Computed values

an O vacancy with added F near the interface of Al2O3 on Al0.25Ga0.75N(0001) (interface 1 between Al0.25Ga0.75N (Ga face, (0001)) and amorphous Al2O3, 0.8 Å into the Al2O3) was studied in HSE06 (remark: one site in one model; not checked against measurements), where its binding energy (positive if bound) relative to interstitial F 5.2 Å into the amorphous Al2O3 (Fermi level at the CBM of Al0.25Ga0.75N) equals -0.45 eV.
Within r²SCAN, an O vacancy with added F near the interface of amorphous Al2O3 on β-Ga2O3(-201) (distance from interface 1 into the amorphous Al2O3: 1.1 Å) (remark: one site in one model; a lower structure may be missing; not checked against measurements) is found to have a binding energy (positive if bound) relative to interstitial F 5.2 Å into the amorphous Al2O3 (Fermi level at the VBM of β-Ga2O3) of 2.61 eV and a binding energy (positive if bound) relative to interstitial F 5.2 Å into the amorphous Al2O3 (Fermi level at mid-gap of β-Ga2O3) of 3.86 eV.